{"compound": "ζ-Nb2O5", "system": "Al atom occupying a Nb lattice site", "method": "r²SCAN with HSE06 band edges", "remark": "a charge may not be stable; such peaks were too low in GaN", "emission peak if radiative (electron capture at charge -1) [eV]": 1.79}
{"compound": "α-quartz SiO2", "space_group": "P3221", "system": "Ga on Si's site, charge 0, spin 1/2, about C1 symmetry, nucleus: Si with 4 O at 1.60 to 1.62 Å, 4.06 Å from the atom with the most spin", "method": "r²SCAN on HSE06 geometries", "remark": "HSE06, which gave the structure, may spread the hole too far", "net spin on the atom (in its Voronoi cell) [electrons]": -0.001}
{"compound": "oxidative addition reaction Pt(PF3)3 + Si2H6 → Pt(SiH3)2(PF3)3 in the gas phase", "method": "ωB97M-V//ωB97X-D3(BJ)", "remark": "this method missed its lab check on activation energies", "activation enthalpy at 298 K (from separated reactants, singlet path) [kJ/mol]": 13.2}
{"compound": "unsupported (011) nanosheet comprising 8 cationic layers of orthorhombic Pca21-HfO2", "system": "polarization along c, 1 OH⁻ adsorbed on the positive surface and 1 H⁺ on the negative surface per 37 Å² cell", "method": "r²SCAN+rVV10", "remark": "not checked against measurements; rough, as the bare film leaves this phase", "energy change from the bare film (per pair of charges put on the faces, taking up H2O, negative if favorable) [eV]": -1.496}
{"compound": "amorphous InGaZnO4", "system": "Zn atom (bonded to 3 O; to 4 O without the defect; 2.57 Å from the defect) at interstitial H (charge -1; as a hydroxyl; nearest metals Zn at 2.1 Å, Ga at 2.4 Å, In at 2.5 Å, Zn at 2.6 Å and Zn at 2.7 Å)", "method": "LAK on r²SCAN geometries", "remark": "such values missed their lab check; a learned potential made the glass; metals trap two of the electrons, and in HSE06 such forms are almost never as stable as charge +1; includes a lasting rearrangement of the glass; the sign means little, as η is near 1", "quadrupole coupling C_Q of ⁶⁷Zn [MHz]": -14.9}
{"compound": "5-atom Al cluster on a θ-TaN(0001) slab whose next N plane is replaced entirely by NH", "system": "unreacted adsorbed state", "method": "r²SCAN+rVV10", "remark": "this method missed its lab check; the program warned about an electronic state; the slab's magnetism may be an artefact; an idealized termination; the flat form isn't level", "energy of the heaped or upright form less the flat-lying form [eV]": -2.30}
{"compound": "heavily hydrogen-doped In2O3 (Ia-3) with 4.17% oxygen-site substitution (1.9×10²¹ cm⁻³)", "system": "neutral dopants on a regular lattice, r2SCAN cell of the dopant-free crystal, SOC off", "method": "HSE06 on r²SCAN geometries", "remark": "this method missed its lab check; the Fermi level is uncertain", "Fermi level above the valence band edge [eV]": 4.190, "rise of the absorption edge [eV]": 1.629}
{"compound": "Ti adatom on (110)-oriented D022 Al3Ti with an outermost layer of Al", "system": "unreconstructed, termination with the lowest surface energy", "method": "PBEsol", "remark": "the same calculation in r2SCAN missed its lab check on pure metals' adatoms; its lowest form is Ti on Al's site plus Al adatom; uses lower magnetic states in which it wasn't relaxed", "migration barrier (along [-110]) [eV]": 0.88, "activation energy of diffusion, formation plus migration (along [-110], stoichiometric crystal at 300 °C) [eV]": 2.32, "migration barrier counted from the lowest metastable state on its path (along [-110]) [eV]": 0.34}
{"compound": "baddeleyite (ZrO2)", "system": "diffusion of interstitial H, path: the lowest for long-range travel within one plane, charge -1", "method": "r²SCAN", "remark": "not checked against measurements", "lowest principal value of the saddle's elastic dipole less the ground state's orientation average (positive if it expands the crystal) [eV]": -3.1, "middle principal value of the saddle's elastic dipole less the ground state's orientation average (positive if it expands the crystal) [eV]": 0.3, "highest principal value of the saddle's elastic dipole less the ground state's orientation average (positive if it expands the crystal) [eV]": 6.3}
{"compound": "Ga10NiLa2", "space_group": "I4/mmm, #139", "system": "r2SCAN-relaxed structure", "method": "LAK", "product ρλ of resistivity and mean free path (constant mean free path, along a) [×10⁻¹⁶ Ω m²]": 24.3, "product ρλ of resistivity and mean free path (constant mean free path, along c) [×10⁻¹⁶ Ω m²]": 72.6, "product ρλ of resistivity and mean free path (constant mean free path, from the conductivity's mean over directions) [×10⁻¹⁶ Ω m²]": 31.2}
{"compound": "GaSb", "space_group": "F-43m", "system": "Cd on Ga's site at the coherent twin boundary on (111), a rotation twin, charge -1", "method": "r²SCAN", "Bader charge of Cd (on the site nearest the fault plane) [e]": 0.30, "distance from Cd to its nearest atom (on the site nearest the fault plane) [Å]": 2.754, "Bader charge of Cd (far from the fault) [e]": 0.29, "distance from Cd to its nearest atom (far from the fault) [Å]": 2.751}
{"compound": "AlMe2Cl adsorbed on bare MgO(100)", "system": "coverage 0.71 per nm², intact", "method": "ωB97M-V//r²SCAN+rVV10", "remark": "not checked against measurements", "adsorption energy (against half a free [AlMe2Cl]2 molecule) [eV]": -1.61}
{"compound": "short-circuited HfN(111)/Al0.67Sc0.33N(0001)/HfN(111) capacitor with a wurtzite film and N-terminated electrodes", "system": "thickness 8 cation layers, zigzag-chain ordering of the minority cation, B1-HfN strained to the film's in-plane lattice, single domain, abrupt interfaces, P pointing from the first layer to the last", "method": "r²SCAN+rVV10", "remark": "not checked against measurements; an electrode reconstructed", "mean cation Bader charge in cation plane 7 [e]": 2.23, "mean cation Bader charge in cation plane 8 [e]": 2.24}
{"compound": "clean Mo(110) single-crystal surface", "system": "ordered monolayer of the carboxylic acid C7H6O2 (R-COOH → RCOO* + ½ H2, R = phenyl), coverage 4.77 molecules nm⁻², 2 per surface cell", "method": "rev-vdW-DF2", "remark": "this kind of calculation missed its lab check; a carboxylate has bent over, and binds through its carbon too", "monolayer thickness (from the uncoated surface's top atom to the molecules', not counting H) [Å]": 6.5}
{"compound": "F-covered Si(100)-p(2×1) with all dimers doubly occupied (one F per dimer Si)", "system": "surface Si atom (bonded to F and 2 Si, and to O of the adsorbate; 1.4 Å below the adsorbate-free surface's top heavy atom) beside reacted acetic acid (inserted into a surface Si-Si bond), coverage 0.85 × 10¹⁴ cm⁻²", "method": "r²SCAN+rVV10", "remark": "other products may be lower", "bond length Si-F [Å]": 1.60, "shortest bond length Si-Si [Å]": 2.32, "longest bond length Si-Si [Å]": 2.36, "bond length Si-O (to the adsorbate) [Å]": 1.64}
{"compound": "amorphous In-Ga-Zn-O (In:Ga:Zn = 2:2:1)", "system": "O atom (bonded to 1 In and 2 Ga; 3.74 Å from the defect) at interstitial H (charge -1; as H on metal; nearest metals Ga at 1.8 Å, In at 1.9 Å, Ga at 2.8 Å, In at 3.1 Å and In at 3.3 Å)", "method": "HSE06 on r²SCAN geometries", "remark": "such values missed their lab check; a learned potential made the glass; usually not the lowest form at this charge", "quadrupole coupling C_Q of ¹⁷O [MHz]": 5.80}
{"compound": "the gas-phase ligand exchange ScCl3 + SiH2I2 → ScCl2I + SiH2ClI", "method": "ωB97X-D3(BJ)", "Sc-Cl distance (reacting bond in the first reactant) [Å]": 2.27, "Sc-Cl Mayer bond order (reacting bond in the first reactant)": 1.09, "Hirshfeld charge on the Sc in the first reactant [e]": 0.70, "Si-I distance (reacting bond in the second reactant) [Å]": 2.41, "Si-I Mayer bond order (reacting bond in the second reactant)": 1.18, "Hirshfeld charge on the Si in the second reactant [e]": 0.24}
{"compound": "an isolated pair of neutral As and Nb atoms", "system": "lowest electronic state found, relative to the separate atoms", "method": "scalar-relativistic CCSD(T)", "remark": "not checked against measurements", "interaction energy (0.4 Å apart) [eV]": 3995.3, "interaction energy (0.45 Å apart) [eV]": 2876.6, "interaction energy (0.5 Å apart) [eV]": 2127.9, "interaction energy (0.6 Å apart) [eV]": 1123.1, "interaction energy (0.7 Å apart) [eV]": 635.9, "interaction energy (0.8 Å apart) [eV]": 386.5}
{"compound": "BeAu2", "space_group": "I4/mmm, #139", "method": "PBEsol", "lattice constant a [Å]": 2.8986, "lattice constant c [Å]": 9.9947}
{"compound": "gaseous Co(nacnac)2", "system": "nacnac: N,N'-dimethyl-2,4-pentanediiminato", "method": "PBE0-D3(BJ)", "dipole moment [D]": 0.00, "HOMO energy [eV]": -4.90, "calculated HOMO-LUMO gap [eV]": 4.64, "zero-point energy [kJ/mol]": 1017.3, "standard entropy at 298 K [J/(mol K)]": 663, "harmonic wavenumber of the strongest infrared band [cm-1]": 1543}
{"compound": "Cu", "space_group": "Fm-3m", "system": "free-standing 3.93 nm thick (100) film, 22 atomic layers", "method": "RPBE on rescaled r²SCAN geometries", "remark": "this method missed its lab check on elements' work functions", "work function [eV]": 4.31}
{"compound": "non-crystalline Al2O3 with 7.2 surface OH groups per square nanometer", "system": "inhibitor layer of dichlorodimethylsilane (bound by SiMe2Cl2 + H* → SiC2H6Cl* + HCl), cell footprint 1.11 nm²", "method": "rev-vdW-DF2//r²SCAN+rVV10", "remark": "r2SCAN+rVV10 missed its lab check on layers' densities and losses; one patch of a glass that a learned potential made; the slab has a lower form", "reaction energy per added molecule (from 0 to 0.9 per nm²) [eV]": -0.65, "reaction energy per added molecule (from 0.9 to 1.8 per nm²) [eV]": -0.67, "reaction energy per added molecule (from 1.8 to 2.7 per nm²) [eV]": -0.35, "reaction energy per added molecule (from 2.7 to 3.6 per nm²) [eV]": 0.21, "reaction energy per added molecule (from 3.6 to 4.5 per nm²) [eV]": 2.33}
{"compound": "substitutional As at the Ni site 0.5 Å below the Ni/Si-terminated NiSi(111) surface", "system": "cell edges b₀ < a₀ < c₀, As sits off the site in the optimized structure", "method": "rev-vdW-DF2", "remark": "this method missed its lab check on pure metals", "substitution energy (As taken from gaseous AsH3 minus 3/2 H2, Ni returned to ferromagnetic solid Ni) [eV]": -0.12}
{"compound": "zinc-blende BP", "space_group": "F-43m", "system": "Si on B's site, charge +1, no free-carrier scattering, 1e20 defects/cm³", "method": "PBEsol (partly with r²SCAN force constants) + T-matrix and Boltzmann transport", "remark": "the same calculation in r2SCAN missed its lab check on dopants that give free carriers", "mean phonon-defect scattering rate from the mass change alone (1.5 THz) [ns⁻¹]": 0.012, "mean phonon-defect scattering rate from the mass change alone (2 THz) [ns⁻¹]": 0.040, "mean phonon-defect scattering rate from the mass change alone (3 THz) [ns⁻¹]": 0.23, "mean phonon-defect scattering rate from the mass change alone (4 THz) [ns⁻¹]": 0.92, "mean phonon-defect scattering rate from the mass change alone (6 THz) [ns⁻¹]": 12, "mean phonon-defect scattering rate from the mass change alone (8 THz) [ns⁻¹]": 26}
{"compound": "Ca2Pd3Ge", "space_group": "R-3m", "method": "r²SCAN + SOC", "remark": "not checked against measurements", "Fermi surface area summed over both spins [Å⁻²]": 14.8, "mean Fermi velocity [×10⁵ m/s]": 7.21, "density of states at the Fermi level [states/(eV atom)]": 0.266}
{"compound": "rutile SnO2", "space_group": "P42/mnm", "system": "C on O's site, charge +2, C1 symmetry, local vibrational mode: the 2nd highest of 3, mainly a stretch of O-C", "method": "r²SCAN", "remark": "its lab check passed, but had no case like this", "isotope shift of the harmonic wavenumber (¹³C in place of ¹²C at the defect's C) [cm-1]": -31.7, "isotope shift of the harmonic wavenumber (¹⁸O in place of ¹⁶O at an O 1.31 Å from the defect's C) [cm-1]": -23.3}
{"compound": "amorphous In-Ga-Zn-O (In:Ga:Zn = 1:3:2)", "system": "Zn atom (neighbours O at 1.92, 1.95 and 2.33 Å; H at 1.65 Å; nearest metal Zn at 2.90 Å; 1.65 Å from the defect) at an O vacancy holding one H (charge 0; as H on metal; the missing O was bonded to 1 In, 1 Ga and 1 Zn; nearest metals Zn at 1.8 Å, Ga at 1.8 Å, In at 2.5 Å, Ga at 3.1 Å and Zn at 3.2 Å)", "method": "HSE06 on r²SCAN geometries", "remark": "not checked against measurements; a learned potential made the glass; the isotropic part lacks core polarization; this form is never the stable one in HSE06", "isotropic ⁶⁷Zn hyperfine coupling [MHz]": -7.6, "principal ⁶⁷Zn hyperfine value (smallest in size) [MHz]": -0.6, "principal ⁶⁷Zn hyperfine value (middle in size) [MHz]": -10.1, "principal ⁶⁷Zn hyperfine value (largest in size) [MHz]": -12.2}
{"compound": "antipolar orthorhombic (Pbca) HfO2 with Al on 12.5% of the cation sites and compensating vacancies on 3.12% of the O sites, with the dopants filling adjacent cation planes in turn, normal to the polar phase's b axis", "system": "relaxed lattice, Hf28Al4O62 simulation cell", "method": "r²SCAN", "remark": "not checked against measurements", "energy relative to the polar Pca21 phase [meV per formula unit]": 11.0}
{"compound": "the aqueous conversion of [Cd(C2O4)(H2O)4] (octahedral, singlet, ligand bound by 2 carboxyl O) to [Cd(C2O4)(H2O)5] (pentagonal bipyramidal, singlet, ligand bound by 2 carboxyl O)", "system": "balanced by liquid water; ligand, in any protonation state: oxalate", "method": "r²SCAN-D4/SMD//B3LYP-D4 with no outer waters", "remark": "not checked against measurements", "standard Gibbs energy change at 25 °C [kJ/mol]": 1.3}
{"compound": "bare anatase TiO2(101)", "system": "ordered monolayer of the phosphonic acid C12H27O3P (R-PO(OH)2 → RPO3H* + H*, R = dodecyl, H* on a surface anion), 2.58 molecules per nm², 1 per cell", "method": "r²SCAN+rVV10 on rev-vdW-DF2 geometries", "remark": "this kind of calculation missed its lab check; such changes were mostly too negative", "change in work function on coating (the step in the vacuum level, with no band bending) [eV]": -1.34}
{"compound": "interface-adjacent H interstitial in the Al2O3/GaN(0001) heterostructure", "system": "3.7 Å into amorphous Al2O3 from interface 1, Ga face (0001) of GaN against Al2O3, bonded to 1 O at charge +1 and to 1 Al at charge -1", "method": "TASK", "remark": "one site in one model; a metastable level in HSE06; the same calculation in HSE06 missed its lab check", "transition level above valence band of GaN (0/-1) [eV]": 0.35}
{"compound": "4H-SiC", "system": "H-vacancy pair (H_i–V_C), polytype 4H, defect charge -1, local symmetry C1", "method": "HSE06 at r²SCAN's lattice", "mean distance from H to 2 Si neighbours (for the defect's H, 96-site cell) [Å]": 1.631}